Computed values

LAK gives the TiGeO4(010) surface [Cmmm] (thickness t = 9.8 Å) a calculated bandgap of 1.3 eV.